| Formula | Case | Method | Remark | Result |
|---|---|---|---|---|
| amorphous InGaZnO_x (In/Ga/Zn molar ratio 2/1/1) | O atom (neighbours Zn at 1.91 Å (which has 3 O), Zn at 1.97 Å (4 O), In at 2.15 Å (5 O), Zn at 2.19 Å (5 O)), defect-free quenched configuration #7 | LAK ΔSCF on r2SCAN geometries | not checked against measurements; a learned potential made the glass | core-level O 1s binding-energy shift (relative to its element's mean in the defect-free film) 0.18 eV |
| aqueous-phase peracetic acid oxidation of the Ge-Si bond in a GeH(SiH3)F-SiH3 cluster representing SiGe | 3 extra explicit H2O, [etchant] = 1 M, multistep oxidation pathway | LC-ωPBE-D3(BJ)/SMD//B3LYP-D4 | this method missed its lab check | Gibbs energy of the reactant complex relative to the separated reactants (25 °C) 19.7 kJ/mol; Gibbs energy of the first transition state relative to the separated reactants (Si-O forms and 3 H transfers, 25 °C) 79.8 kJ/mol; Gibbs energy of the intermediate relative to the separated reactants (with the bond whole, 25 °C) 83.4 kJ/mol; Gibbs energy of the second transition state relative to the separated reactants (Ge-O forms, Ge-Si breaks, O-O breaks and H transfer, 25 °C) 108.3 kJ/mol; Gibbs energy of the product complex relative to the separated reactants (25 °C) -430.1 kJ/mol |
| amorphous Al2O3 with 7.2 OH per nm² | Mo(CO)6 adsorbed on a full inhibitor layer of iodoethane (bound by EtI + H* → C2H5* + HI; 4.5 per nm²), less one molecule per cell,, 1.11 nm² cell | transition-state theory on optB88-vdW//r2SCAN+rVV10 | not checked against measurements; one patch of a glass that a learned potential made; the slab has a lower form; with estimated vibrations | Arrhenius activation energy of molecular desorption (250 °C) 0.63 eV; log10 of the rate constant of molecular desorption in s⁻¹ (150 °C) 8.9; log10 of the rate constant of molecular desorption in s⁻¹ (250 °C) 10.3; log10 of the rate constant of molecular desorption in s⁻¹ (350 °C) 11.3 |
| ionizing electron–CoO(OH) collision in the gas phase that yields the CoO cation, a neutral OH fragment and 2 free electrons | - | PBE0-D3(BJ)//ωB97X-D3(BJ) | not checked against measurements | thermochemical threshold energy at 0 K 12.51 eV |